## Rb$_{3}$Fe$_{2}$Cl$_{8}$ in C2/m
r2SCAN+U+rVV10 results
nearest-neighbour Fe–Cl distance: 2.25 Å
nearest-neighbour Rb–Cl distance: 3.16 Å

## TmTiO$_{3}$Cl in C2/m
r2SCAN results
E$_{f}$: -3.44 eV atom⁻¹

## strontium trisulfide (SrS$_{3}$) in P-42$_{1}$m
r2SCAN results
energy separation between the two highest valence bands: 0.00 eV

## Sc$_{6}$SnP$_{2}$Se$_{3}$ in C2/m
r2SCAN results
E$_{f}$: -1.61 eV atom⁻¹

## Zr$_{2}$FeP in Amm2
r2SCAN results
cell volume per atom: 17.0 Å^3/atom

## ScGaSi in Cmcm
r2SCAN results
resistivity × MFP, worst axis: 19.9 ×10⁻¹⁶ Ω m²

## zirconium (Zr) in R-3m
r2SCAN results
ε″ (interband, 3 eV): 15
ε″ (interband, 5 eV): 7.5

## V$_{3}$Te$_{4}$Se$_{2}$ in P3m1
r2SCAN+rVV10 results
electronic density of states N(E$_{F}$) with SO coupling: 0.16 per eV per atom

## CsK$_{3}$As$_{2}$O$_{5}$ in Cm
r2SCAN results
electron band mass: 1.40 m0

## La4As3Se in Pmmm
r2SCAN+rVV10 results
absorption cross section per particle volume (C$_{abs}$/V) for a small sphere immersed in water, 400 to 700 nm: 9.8 μm²/μm³
absorption cross section per particle volume (C$_{abs}$/V) for a small sphere immersed in water, 700 to 1350 nm: 6.6 μm²/μm³

## C13H14ClN5 in P-1
r2SCAN+rVV10 results
stiffness matrix element C$_{24}$: -0.3 GPa
stiffness matrix element C$_{25}$: 0.4 GPa
stiffness matrix element C$_{26}$: -0.8 GPa
stiffness matrix element C$_{34}$: -9.6 GPa
stiffness matrix element C$_{35}$: 1.7 GPa
stiffness matrix element C$_{36}$: -3.4 GPa

## Sr$_{2}$PdP$_{3}$ in P2$_{1}$/c
r2SCAN results
⟨V$_{Bader}$⟩(Sr): 18.8 Å3
⟨V$_{Bader}$⟩(Pd): 23.4 Å3
⟨V$_{Bader}$⟩(P): 24.8 Å3

## NiCu$_{2}$Zn in P4/mmm
r2SCAN results
stiffness matrix element C$_{11}$: 214 GPa
stiffness matrix element C$_{12}$: 150 GPa
stiffness matrix element C$_{13}$: 138 GPa
stiffness matrix element C$_{33}$: 225 GPa
stiffness matrix element C$_{44}$: 105 GPa
stiffness matrix element C$_{66}$: 109 GPa

## C$_{13}$H$_{16}$N$_{4}$O$_{2}$ in P2$_{1}$2$_{1}$2
r2SCAN+rVV10 results
energy separation between the two highest valence bands: 0.00 eV

## Ti$_{4}$W$_{2}$C$_{3}$As$_{3}$ in C2/c
r2SCAN results
electron occupation of the 4s subshell per arsenic atom: 1.6
band center ε_4s − E$_{F}$ of occupied As states: -11.79 eV
electron occupation of the 4p subshell per arsenic atom: 3.7
band center ε_4p − E$_{F}$ of occupied As states: -3.90 eV

## GaSn$_{2}$ in R-3m
r2SCAN results
DOS at E$_{F}$: 0.43 per eV per atom

## W$_{3}$TeO$_{12}$ in P1
r2SCAN results
electron band mass: 0.65 m0

## Sc$_{7}$Ir$_{2}$Te$_{2}$ in Imm2
r2SCAN results
⟨V$_{Bader}$⟩(Sc): 13.2 Å3
⟨V$_{Bader}$⟩(Ir): 38.7 Å3
⟨V$_{Bader}$⟩(Te): 36.4 Å3

## ScRuAl in Pnma
r2SCAN results
Ru NQCC (absolute value): 69.9 MHz
max. NQR freq. (Ru): 20.6 MHz
V$_{zz}$ at the Al nucleus: -1.57 ×10²¹ V/m²
EFG asymmetry (Al): 0.08
Al NQCC (absolute value): 5.56 MHz
max. NQR freq. (Al): 1.67 MHz

## Hf$_{2}$TiInN in P4/mmm
r2SCAN results
free-carrier plasma frequency: 1.83 eV
root-mean-square Fermi velocity: 2.65 ×10⁵ m/s
resistivity–mean free path product (ρλ): 40.8 ×10⁻¹⁶ Ω m²

## Y$_{5}$Si$_{4}$ in Pnma
r2SCAN results
saturation magnetization: 0.13 T
electron spin polarisation at ε$_{F}$: 8 %

## cesium manganese ferrocyanide (Cs$_{2}$MnFe(CN)$_{6}$) in Fm-3m
r2SCAN shifted to the HSE06 gap results
photon energy hν at the 10 per micron onset of direct absorption: 5.33 eV
optical absorption coefficient for vertical transitions at a wavelength of 589 nm: 0.00 per μm
theoretical maximum power conversion efficiency of a 0.5 μm thick solar cell from direct absorption: 0.0 %

## Mg$_{3}$RhPd$_{2}$In$_{3}$ in P-62m
r2SCAN results
E$_{f}$: -0.50 eV atom⁻¹

## Ba$_{3}$Al$_{2}$S$_{6}$ in C2/c
r2SCAN+rVV10 results
modulus of rigidity (G): 21.0 GPa
tensile modulus: 53.5 GPa
lateral contraction ratio ν: 0.27
ρ$_{calc}$: 3.72 g cm⁻³
B: 38.8 GPa
Ranganathan–Ostoja-Starzewski anisotropy index: 0.56

## C26H36N2O4 in P-1
r2SCAN+rVV10 results
electron band mass: 21.00 m0

## Sc$_{8}$Ni$_{2}$In in C2/m
r2SCAN results
DOS at E$_{F}$: 0.74 per eV per atom

## Ti$_{4}$Fe$_{3}$Cu in P4/mmm
r2SCAN results
ε$_{1}$ at 633 nm: 4.6
ε″(633 nm): 21

## Tl$_{2}$SbCl$_{5}$ in C2
r2SCAN+rVV10 results
electron effective mass along b: 0.19 m0
electron mass parallel to the c-axis: 9.7 m0

## C$_{15}$H$_{12}$ClN$_{3}$O$_{5}$ in P2$_{1}$
r2SCAN+rVV10 results
DOS effective mass m$_{d}$* of the conduction band: 4.2 m0
N$_{C}$ (300 K): 2.2e+20 cm⁻³
energy difference between the first and second conduction bands: 0.00 eV
effective mass of holes: 4.8 m0
m*$_{DOS}$,h: 7.5 m0
effective density of states at the valence band edge at room temperature: 5.2e+20 cm⁻³

## Gd$_{2}$H$_{2}$ICl$_{3}$ in P3m1
r2SCAN+rVV10 results
E$_{f}$: -1.90 eV atom⁻¹

## Zr3O2 in R-3c
r2SCAN results
remark: metallic, and in good metals electrons carry most of the heat
bulk-to-shear modulus ratio: 1.73
longitudinal sound velocity v$_{L}$: 6.88 km/s
v$_{t}$: 3.93 km/s
Debye-averaged speed of sound: 4.37 km/s
Debye temperature T$_{D}$: 535 K
glass limit of κ$_{lat}$: 1.4 W/m·K

## rutile vanadium dioxide
r2SCAN+U results
stiffness matrix element C$_{11}$: 354 GPa
stiffness matrix element C$_{12}$: 228 GPa
stiffness matrix element C$_{13}$: 193 GPa
stiffness matrix element C$_{33}$: 442 GPa
stiffness matrix element C$_{44}$: 143 GPa
stiffness matrix element C$_{66}$: 252 GPa